DFT results

WC run on Ba2TiSnO6 in #123, at 4 GPa finished: computed E_gap = 2.5 eV
DFT (PBE) run on MnS in P63/mmc (remark: not the ground state) finished: DOS near E_F (about ±0.2 eV) = 0.755 states/eV per atom, near-E_F spin polarization = -19.23 %, maximum atom-resolved spin moment = 2.181 μB; vs observed: MnS (α, Fm-3m): ordered moment 5 μB (for Mn, 4.2 K)
PBE+D3 run on MgCl2 in P42/mnm, -2% biaxial strain in the (001) plane finished: computed lowest direct bandgap = 4.253 eV; vs observed: unstrained MgCl2 (R-3m): band gap 9.2 eV
DFT (PBEsol) run on WRe3B8 in Imm2, +2.4% biaxial strain in the (001) plane finished: mean atomic volume = 9 Å³/atom
GW (G0W0@PBE) run on In3GaTeSe3 in #156 finished: computed lowest direct bandgap = 0.537 eV
hybrid DFT (HSE06) run on VSnS4 in #156 finished: computed E_gap = 0.3 eV
DFT (r2SCAN) run on B2 MgLa in #221 finished: DOS near E_F (about ±0.2 eV) = 1.010 states/eV per atom, average Fermi velocity = 3.498 10⁵ m/s
DFT-LDA run on RuSi2 in #225 finished: DOS near E_F (about ±0.2 eV) = 0.730 states/eV per atom, average Fermi velocity = 5.668 10⁵ m/s
MACE-MPA-0 (machine-learned potential) run on TiMo3N4 in #187 finished: Hill shear modulus = 177.7 GPa, aggregate Young's modulus Y (VRH) = 458.6 GPa, elastic tensor component C11 = 595.3 GPa, elastic tensor component C12 = 241.4 GPa, elastic tensor component C13 = 220.0 GPa, elastic tensor component C33 = 742.7 GPa
DFT (r2SCAN) run on Pb2CdTe3 in #164 finished: bulk elastic modulus = 46 GPa
DFT (r2SCAN) run on rutile GeO2 in P42/mnm, -0.5% biaxial strain in the (001) plane finished: computed E_gap = 2.4 eV; vs observed: unstrained GeO2 (rutile, P42/mnm): optical gap 5.35 eV (direct-allowed transition)
DFT (PBEsol) run on Ag2Nb4O11 in C2/m finished: mass density = 5.512 g/cm³, nearest-neighbor distance averaged over all atoms = 1.892 Å, unit cell dimension a = 15.74 Å, unit cell dimension b = 3.780 Å, lattice parameter c = 9.469 Å, β (conventional cell) = 125.3 degrees
rev-vdW-DF2 run on PbGeSSe in #38 finished: formation enthalpy = -0.4 eV atom⁻¹
WC run on Ni in Fm-3m finished: Fermi-level density of states = 1.742 states/eV per atom, average Fermi velocity = 2.825 10⁵ m/s, near-E_F spin polarization = -79.88 %, maximum atom-resolved spin moment = 0.653 μB; vs observed: ordered moment 0.6 μB (fcc, for Ni, 0 K, neutron diffraction)
hybrid DFT (HSE06) run on ZrPb3S8, sheet, on the lattice of ZrSn3S8 finished: ionization energy = 7.1 eV
PBE+D3(BJ) run on MgSn3O4 in P4mm, at 4 GPa finished: volumetric strain = -10.13 %